Computed values

According to PBEsol, GePtS3Se (space group C2/m) has a mean electron mass of 0.35 electron masses. At the PBEsol level, SnCu2Te3 (space group Imm2, No. 44) shows a volume of 28.0 Å³ per atom. At the PET-OMAD-S (machine-learned potential) level, ω-niobium (space group P6/mmm, No. 191) (-1.5% uniaxial strain along [1-100]) shows a lowest optical phonon at the zone centre (negative if imaginary) of -184.4 cm⁻¹. At the r2SCAN level, RuW3 (space group Immm, No. 71) shows a lowest optical phonon at the zone centre (negative if imaginary) of 99.21 cm⁻¹. According to r2SCAN, NbPdPt (space group Imm2) (on the lattice of NbCoPd) (remark: doubtful: differences from other cells or methods may come from unequal k-meshes, smearings or other settings) has a lowest optical phonon at the zone centre (negative if imaginary) of 174.8 cm⁻¹. According to r2SCAN, RbIF2 (space group P6_3/mmc, No. 194) (remark: without LO-TO splitting) has a top optical phonon of 465 cm⁻¹. At the r²SCAN+SOC level, RuMoVTa (space group P4mm, No. 99) (+1.5% biaxial strain in the (100) plane, other dimensions held) shows a density of states within about 0.2 eV of the Fermi level of 0.386 states/eV per atom, a mean Fermi velocity of 3.712 10⁵ m/s, an energy relative to the unstrained cell of 12.43 meV/atom and a mean in-plane stress, positive in tension of 8.479 GPa. According to r2SCAN, AlGa2AsS3 (space group Cm, No. 8) has a computed band gap of 1.27 eV. At the PBEsol level, ordered In0.5Al0.5As0.25Sb0.75 (space group R3m, No. 160) shows an energy of formation of -0.11 eV per atom. According to PBEsol, ZnCdMgSe3 (space group R3m, No. 160) has a volume of 25.5 Å³ per atom. At the r2SCAN level, NiCu4 (space group I4/m) (+1.2% biaxial strain in the (001) plane) shows a lattice constant a of 5.671 Å, a lattice constant c of 3.499 Å, a density of 9.232 g/cm³, a mean distance to the nearest neighbour of 2.497 Å, a shortest distance from Cu to its first shell of neighbours of 2.496 Å and a longest distance from Cu to its first shell of neighbours of 2.554 Å. At the r2SCAN level, ZnCd2O3 (space group Cc, No. 9) (at 2.5 GPa) shows a volume of 14.3 Å³ per atom. According to PBEsol, InCsBr2 (space group R-3m, No. 166) (+0.75% biaxial strain in the (0001) plane) has a volume of 40.3 Å³ per atom. At the PBEsol level, RbAuS (space group P-6m2) shows a lowest optical phonon at the zone centre (negative if imaginary) of 65.91 cm⁻¹. According to HSE06, PdSi2 (space group Pnnm, No. 58) has a computed band gap of 0.00 eV. At the PBEsol level, Pt2MgSi2 (space group C2/m, No. 12) (remark: without LO-TO splitting) shows a top optical phonon of 431 cm⁻¹.